Simulation summary

[DFT-LDA] Ti4InSn [P-6m2]: cell volume per atom = 17 Å³ per atom
[BEEF-vdW] cubic Co2FeSi [Fm-3m, no. 225]: cell volume per atom = 11 Å³ per atom